DFT results

compound, case, functional, remark, result
adlayer of IrCp on Ir(100), slab area 1.86 × 10⁻¹⁴ cm² per cell, RPBE//rev-vdW-DF2, not checked against measurements, "integral formation energy per adsorbate at 3.8 nm⁻², Ir(s)/CH4(g)/H2(g) references 6.14 eV; integral formation energy per adsorbate at 4.3 nm⁻², Ir(s)/CH4(g)/H2(g) references 6.57 eV; integral formation energy per adsorbate at 4.8 nm⁻², Ir(s)/CH4(g)/H2(g) references 6.80 eV"
adlayer of RhCp on Rh(100), slab area 1.16 × 10⁻¹⁴ cm² per cell, optB88-vdW//rev-vdW-DF2, not checked against measurements; at best metastable in rev-vdW-DF2, "integral formation energy per adsorbate at 5.2 nm⁻², Rh(s)/CH4(g)/H2(g) references 5.23 eV"
O* on Al/Cu-terminated η2-CuAl(001) (b < c < a), slab area 1.23 × 10⁻¹⁴ cm² per cell, optB88-vdW//rev-vdW-DF2, not checked against measurements; lies above a mixture of thinner and denser layers in rev-vdW-DF2, "adlayer formation energy per adsorbate at 2.4/nm², with gas-phase O2 as the reference state -4.01 eV"